Calculated properties

r2SCAN+SOC gives La2CoSn [R3m] a V/N of 25.6 A^3/atom. DFT-LDA predicts that Pt2Cu3Al3 [P-62m] has a density of states N(E) averaged over approximately EF ± 0.2 eV of 0.270 states/eV per atom.